{"formula": "Li4HF3", "sg": "Pm-3m", "case": "[111] axis strained by +1.5%, remaining dimensions unchanged", "xc": "HSE06", "remark": "doubtful: the differences between the cells may be largely numerical noise or rounding", "direction-averaged hole mass m_h (harmonic mean) [m_0]": 2.046}
{"formula": "Sc3Ga2Al2N7", "sg": "R3m", "xc": "r2SCAN+D3(BJ)-ATM", "direction-averaged hole mass m_h (harmonic mean) [m_0]": 0.611}
{"formula": "TiSn3SSe7", "sg": "P3m1", "xc": "mBEEF", "direction-averaged hole mass m_h (harmonic mean) [m_0]": 0.214}
{"formula": "Ge2H12Al2N2", "sg": "P21/c", "xc": "rVV10", "direction-averaged hole mass m_h (harmonic mean) [m_0]": 1.500}
{"formula": "Si2H4O2SSe", "sg": "Pc", "case": "at 3 gigapascals", "xc": "r2SCAN+D3(BJ)", "direction-averaged hole mass m_h (harmonic mean) [m_0]": 2.399}
{"formula": "C18H8N4O2", "sg": "C2/m", "xc": "SG4", "direction-averaged hole mass m_h (harmonic mean) [m_0]": 1.903}
{"formula": "KLiCrO4", "sg": "I-4", "case": "(001) biaxial strain, ε = -1%", "xc": "r²SCAN", "remark": "doubtful", "direction-averaged hole mass m_h (harmonic mean) [m_0]": 5.332}
{"formula": "Ga4Al2P3As3", "sg": "Pm", "case": "+2.4% axial strain in the [100] direction", "xc": "PBEsol", "direction-averaged hole mass m_h (harmonic mean) [m_0]": 0.167, "total energy per atom referenced to zero strain [meV per atom]": 4.524, "uniaxial stress (tension positive) [GPa]": 2.874}
{"formula": "cadmium metastannate (CdSnO3)", "sg": "R-3c", "xc": "r²SCAN", "direction-averaged hole mass m_h (harmonic mean) [m_0]": 2.125, "median optical excitation energy [eV]": 8.627}
{"formula": "HfPtS4", "sg": "C2/m", "xc": "vdW-DF-cx", "remark": "doubtful", "direction-averaged hole mass m_h (harmonic mean) [m_0]": 0.883}
{"formula": "CuV2O6", "sg": "P-1", "case": "+2% uniaxial strain along [001], other dimensions held", "xc": "HSE06", "remark": "doubtful", "direction-averaged hole mass m_h (harmonic mean) [m_0]": 2.489}
{"formula": "C6H14O5", "sg": "C2", "case": "at 4.5 GPa", "xc": "rVV10", "remark": "doubtful", "direction-averaged hole mass m_h (harmonic mean) [m_0]": 2.107}
{"formula": "ilmenite zinc metastannate", "case": "[0001] axis strained by -3%, remaining dimensions unchanged", "xc": "r²SCAN", "direction-averaged hole mass m_h (harmonic mean) [m_0]": 2.912, "total energy per atom referenced to zero strain [meV per atom]": 8.020, "uniaxial stress (tension positive) [GPa]": -7.205}
{"formula": "LaNbS4", "sg": "I41/a", "xc": "TASK", "direction-averaged hole mass m_h (harmonic mean) [m_0]": 1.220}
{"formula": "NaCu2VS4", "sg": "P-42m", "case": "keeping the NaCu2VSe4 lattice", "xc": "SCAN", "remark": "doubtful", "direction-averaged hole mass m_h (harmonic mean) [m_0]": 0.871}
{"formula": "HfSn4Se10", "sg": "P-3m1", "xc": "rev-vdW-DF2", "direction-averaged hole mass m_h (harmonic mean) [m_0]": 0.588}
{"formula": "C6H4F8N2O6", "sg": "P-1", "case": "+1.6% biaxial strain in the (100) plane, other dimensions held", "xc": "rVV10", "remark": "doubtful", "direction-averaged hole mass m_h (harmonic mean) [m_0]": 7.641}
{"formula": "C6H12Se2", "sg": "P-1", "xc": "TASK", "remark": "doubtful", "direction-averaged hole mass m_h (harmonic mean) [m_0]": 5.043}
{"formula": "zirconium germanate (ZrGeO4)", "sg": "I41/amd", "xc": "PBEsol+U", "direction-averaged hole mass m_h (harmonic mean) [m_0]": 2.196}
{"formula": "zinc silicon phosphide (ZnSiP2)", "sg": "Aem2", "case": "keeping the ZnGeP2 lattice", "xc": "PBEsol", "remark": "doubtful: the gap is so narrow that the bands may be inverted", "direction-averaged hole mass m_h (harmonic mean) [m_0]": 0.465, "experiment": "unstrained ZnSiP2 (I-42d): hole mass 0.4 m_e (300 K, Hall effect)"}
{"formula": "MgCd3Zn2Se6", "sg": "Cm", "xc": "AK13", "direction-averaged hole mass m_h (harmonic mean) [m_0]": 0.574}
{"formula": "Na2ZnSnSe4", "sg": "I-42m", "case": "at 1 gigapascals", "xc": "PBEsol", "direction-averaged hole mass m_h (harmonic mean) [m_0]": 0.565}
{"formula": "CsNa2Bi", "sg": "Fm-3m", "case": "on the lattice of CsNa2Sb", "xc": "PBEsol", "remark": "doubtful: the gap is so narrow that the bands may be inverted", "direction-averaged hole mass m_h (harmonic mean) [m_0]": 0.077}
{"formula": "SrBa2Te3", "sg": "P-3m1", "case": "keeping the SrPb2Te3 lattice", "xc": "LDA", "direction-averaged hole mass m_h (harmonic mean) [m_0]": 0.304}